At the optPBE-vdW level, Pt$_{Ir}$ in LaHf$_{2}$Ir$_{2}$ [I4/mmm] (25% Pt substitution) shows a density of states N(E) averaged over approximately E$_{F}$ ± 0.4 eV of 0.775 states/eV per atom. According to r2SCAN meta-GGA, neutral Ta$_{Mg}$ in Mg$_{2}$Ta$_{2}$Ir$_{3}$ [R-3m] (28-atom cell, chemical potentials of the pure elements) has a ΔE$_{f}$ of 0.59 eV. At the HSE03 level, the (110) surface of Nb5Mo4Al [P4/mmm] (6.9 Å film) shows a work function of 4.69 eV. At the DFT (PBEsol) level, the (001) surface of Zr3NbN3 [Cmcm] (4.6 Å film) shows a work function of 2.98 eV. At the DFT (PBEsol) level, Ti$_{Fe}$ in hcp Fe [P6$_{3}$/mmc] (substituted fraction x = 1/36) (remark: doubtful: the cells may be in different spin or electronic states, so their differences needn't come from the stated change) shows a total magnetization of the cell of 0.819 μ_B. According to r2SCAN meta-GGA, As substituting for P (9-fold site) in CrNiP [P-62m] (1 in 9) has a density of states N(E) averaged over approximately E$_{F}$ ± 0.4 eV of 0.429 states/eV per atom, a spin polarization around the Fermi energy of 33.70 %, a total magnetization of the cell of 27.4 μ_B and a maximum site-projected spin moment of 3.093 μ_B. At the DFT (PBEsol) level, a (101)-oriented surface of MgIn$_{2}$Se$_{4}$ [I-42m] (20.7 Å thick) shows an ionisation energy of 5.83 eV. At the HSE06 hybrid DFT level, neutral V$_{Ca}$ in Ca$_{4}$RhPd$_{3}$ [P4/mmm] (periodic cell with 32 atoms) shows a density of states N(E) averaged over approximately E$_{F}$ ± 0.4 eV of 0.329 states/eV per atom. According to SCAN+rVV10, Pd$_{4}$Pt$_{2}$AlIn [I4/mmm] has a volume of 14.9 A^3/atom. According to DFT (PBEsol), neutral V$_{Se}$ in PtSeTe [C2/m] (periodic cell with 36 atoms) has an average nearest-neighbor outward relaxation at the defect site of 0.065 angstrom and a maximum host-atom displacement Δr$_{max}$ of 0.174 angstrom. According to HSEsol, Li5CuO4 [C2/m] has a theoretical smallest direct gap of 3.122 eV. According to BEEF-vdW, Co$_{2}$Cu$_{4}$AgAl [Pmm2] (remark: doubtful) has a spin polarization around the Fermi energy of -53.47 %.